First-principles data

* BaAgAl2Sn (I4mm): DFT (r2SCAN) Fermi-level DOS projected onto Ba 5d orbitals (per eV per Ba atom) 0.37, Fermi-level DOS projected onto Ag 4d orbitals (per eV per Ag atom) 0.052, Fermi-level DOS projected onto Al 3p orbitals (per eV per Al atom) 0.28, Fermi-level DOS projected onto Sn 5s orbitals (per eV per Sn atom) 0.010, Fermi-level DOS projected onto Sn 5p orbitals (per eV per Sn atom) 0.22
* SrRhCd2 (Cmcm): DFT (r2SCAN) Fermi-level DOS projected onto Sr 4d orbitals (per eV per Sr atom) 0.46, Fermi-level DOS projected onto Rh 4d orbitals (per eV per Rh atom) 0.58, Fermi-level DOS projected onto Cd 4d orbitals (per eV per Cd atom) 0.010
* LaIrSb (I41md): r2SCAN+rVV10 Fermi-level DOS projected onto La 5d orbitals (per eV per La atom) 0.30, Fermi-level DOS projected onto La 4f orbitals (per eV per La atom) 0.074, Fermi-level DOS projected onto Ir 5d orbitals (per eV per Ir atom) 0.48, Fermi-level DOS projected onto Sb 5s orbitals (per eV per Sb atom) 0.026, Fermi-level DOS projected onto Sb 5p orbitals (per eV per Sb atom) 0.35
* V12Zn3Al (Pmmm, #47): DFT (r2SCAN) Fermi-level DOS projected onto V 3d orbitals (per eV per V atom) 1.09, Fermi-level DOS projected onto Zn 3d orbitals (per eV per Zn atom) 0.034, Fermi-level DOS projected onto Al 3p orbitals (per eV per Al atom) 0.25
* Ba2SbO5 (Pnma, #62): DFT (r2SCAN) Fermi-level DOS projected onto Ba 5d orbitals (per eV per Ba atom) 0.053, Fermi-level DOS projected onto Sb 5s orbitals (per eV per Sb atom) 0.001, Fermi-level DOS projected onto Sb 5p orbitals (per eV per Sb atom) 0.006, Fermi-level DOS projected onto O 2p orbitals (per eV per O atom) 0.71
* Rh2SnSb (Pmn2_1, #31): DFT (r2SCAN) Fermi-level DOS projected onto Rh 4d orbitals (per eV per Rh atom) 0.17, Fermi-level DOS projected onto Sn 5s orbitals (per eV per Sn atom) 0.020, Fermi-level DOS projected onto Sn 5p orbitals (per eV per Sn atom) 0.11, Fermi-level DOS projected onto Sb 5s orbitals (per eV per Sb atom) 0.022, Fermi-level DOS projected onto Sb 5p orbitals (per eV per Sb atom) 0.14
* AcPd4H6 (P1, #1): DFT (r2SCAN) Fermi-level DOS projected onto Ac 6d orbitals (per eV per Ac atom) 0.24, Fermi-level DOS projected onto Ac 5f orbitals (per eV per Ac atom) 0.052, Fermi-level DOS projected onto Pd 4d orbitals (per eV per Pd atom) 0.13, Fermi-level DOS projected onto H 1s orbitals (per eV per H atom) 0.047
* Nb2MnPt3 (Cmmm, #65): DFT (r2SCAN) Fermi-level DOS projected onto Nb 4d orbitals (per eV per Nb atom) 0.86, Fermi-level DOS projected onto Mn 3d orbitals (per eV per Mn atom) 0.43, Fermi-level DOS projected onto Pt 5d orbitals (per eV per Pt atom) 0.31
* Pd4AuTe (Cmmm, #65): DFT (r2SCAN) Fermi-level DOS projected onto Pd 4d orbitals (per eV per Pd atom) 0.37, Fermi-level DOS projected onto Au 5d orbitals (per eV per Au atom) 0.17, Fermi-level DOS projected onto Te 5s orbitals (per eV per Te atom) 0.068, Fermi-level DOS projected onto Te 5p orbitals (per eV per Te atom) 0.49
* Ni2TiGe (Fm-3m): DFT (r2SCAN) Fermi-level DOS projected onto Ni 3d orbitals (per eV per Ni atom) 0.51, Fermi-level DOS projected onto Ti 3d orbitals (per eV per Ti atom) 0.78, Fermi-level DOS projected onto Ge 4s orbitals (per eV per Ge atom) 0.016, Fermi-level DOS projected onto Ge 4p orbitals (per eV per Ge atom) 0.19
* CrFe5Ni6 (C2/m): DFT (r2SCAN) Fermi-level DOS projected onto Cr 3d orbitals (per eV per Cr atom) 0.95, Fermi-level DOS projected onto Fe 3d orbitals (per eV per Fe atom) 0.50, Fermi-level DOS projected onto Ni 3d orbitals (per eV per Ni atom) 0.36
* LaRhGa (P4/nmm): DFT (r2SCAN) Fermi-level DOS projected onto La 5d orbitals (per eV per La atom) 1.32, Fermi-level DOS projected onto La 4f orbitals (per eV per La atom) 0.077, Fermi-level DOS projected onto Rh 4d orbitals (per eV per Rh atom) 0.32, Fermi-level DOS projected onto Ga 4s orbitals (per eV per Ga atom) 0.013, Fermi-level DOS projected onto Ga 4p orbitals (per eV per Ga atom) 0.54
* Cu2TaGe (P4/mmm, #123): DFT (r2SCAN) Fermi-level DOS projected onto Cu 3d orbitals (per eV per Cu atom) 0.11, Fermi-level DOS projected onto Ta 5d orbitals (per eV per Ta atom) 0.83, Fermi-level DOS projected onto Ge 4s orbitals (per eV per Ge atom) 0.001, Fermi-level DOS projected onto Ge 4p orbitals (per eV per Ge atom) 0.082
* SrRh2Al8 (Pbam): DFT (r2SCAN) Fermi-level DOS projected onto Sr 4d orbitals (per eV per Sr atom) 0.15, Fermi-level DOS projected onto Rh 4d orbitals (per eV per Rh atom) 0.13, Fermi-level DOS projected onto Al 3p orbitals (per eV per Al atom) 0.12
* ζ-Ti4N3: DFT (r2SCAN) Fermi-level DOS projected onto Ti 3d orbitals (per eV per Ti atom) 0.74, Fermi-level DOS projected onto N 2p orbitals (per eV per N atom) 0.098
* Sc2Ir3Al (Cmmm, #65): DFT (r2SCAN) Fermi-level DOS projected onto Sc 3d orbitals (per eV per Sc atom) 0.033, Fermi-level DOS projected onto Ir 5d orbitals (per eV per Ir atom) 0.11, Fermi-level DOS projected onto Al 3p orbitals (per eV per Al atom) 0.037
* VRu6Ga5 (Immm, #71): DFT (r2SCAN) Fermi-level DOS projected onto V 3d orbitals (per eV per V atom) 0.25, Fermi-level DOS projected onto Ru 4d orbitals (per eV per Ru atom) 1.11, Fermi-level DOS projected onto Ga 4s orbitals (per eV per Ga atom) 0.012, Fermi-level DOS projected onto Ga 4p orbitals (per eV per Ga atom) 0.098
* Mn4GeSiC2 (P-6m2): DFT (r2SCAN) Fermi-level DOS projected onto Mn 3d orbitals (per eV per Mn atom) 0.11, Fermi-level DOS projected onto Ge 4s orbitals (per eV per Ge atom) 0.004, Fermi-level DOS projected onto Ge 4p orbitals (per eV per Ge atom) 0.046, Fermi-level DOS projected onto Si 3p orbitals (per eV per Si atom) 0.040, Fermi-level DOS projected onto C 2p orbitals (per eV per C atom) 0.021
* Ba3AuIn3Ge2 (P-62m): DFT (r2SCAN) Fermi-level DOS projected onto Ba 5d orbitals (per eV per Ba atom) 0.28, Fermi-level DOS projected onto Au 5d orbitals (per eV per Au atom) 0.070, Fermi-level DOS projected onto In 5s orbitals (per eV per In atom) 0.074, Fermi-level DOS projected onto In 5p orbitals (per eV per In atom) 0.31, Fermi-level DOS projected onto Ge 4s orbitals (per eV per Ge atom) 0.019, Fermi-level DOS projected onto Ge 4p orbitals (per eV per Ge atom) 0.39
* RbRhNp2S4 (Cmcm, #63): DFT (r2SCAN) Fermi-level DOS projected onto Rh 4d orbitals (per eV per Rh atom) 0.96, Fermi-level DOS projected onto Np 6d orbitals (per eV per Np atom) 0.10, Fermi-level DOS projected onto Np 5f orbitals (per eV per Np atom) 0.57, Fermi-level DOS projected onto S 3p orbitals (per eV per S atom) 0.15
* Sr3In3Ga2 (Cmcm, #63): DFT (r2SCAN) Fermi-level DOS projected onto Sr 4d orbitals (per eV per Sr atom) 0.24, Fermi-level DOS projected onto In 5s orbitals (per eV per In atom) 0.028, Fermi-level DOS projected onto In 5p orbitals (per eV per In atom) 0.25, Fermi-level DOS projected onto Ga 4s orbitals (per eV per Ga atom) 0.019, Fermi-level DOS projected onto Ga 4p orbitals (per eV per Ga atom) 0.18
* CaLa2Ni2Pt7 (R-3m): DFT (r2SCAN) Fermi-level DOS projected onto Ca 3d orbitals (per eV per Ca atom) 0.12, Fermi-level DOS projected onto La 5d orbitals (per eV per La atom) 0.36, Fermi-level DOS projected onto La 4f orbitals (per eV per La atom) 0.054, Fermi-level DOS projected onto Ni 3d orbitals (per eV per Ni atom) 0.65, Fermi-level DOS projected onto Pt 5d orbitals (per eV per Pt atom) 0.34
* AgZn6Al5 (C2/m): DFT (r2SCAN) Fermi-level DOS projected onto Ag 4d orbitals (per eV per Ag atom) 0.058, Fermi-level DOS projected onto Zn 3d orbitals (per eV per Zn atom) 0.010, Fermi-level DOS projected onto Al 3p orbitals (per eV per Al atom) 0.25
* Sc2GeSi (P21/m): DFT (r2SCAN) Fermi-level DOS projected onto Sc 3d orbitals (per eV per Sc atom) 0.71, Fermi-level DOS projected onto Ge 4s orbitals (per eV per Ge atom) 0.005, Fermi-level DOS projected onto Ge 4p orbitals (per eV per Ge atom) 0.16, Fermi-level DOS projected onto Si 3p orbitals (per eV per Si atom) 0.16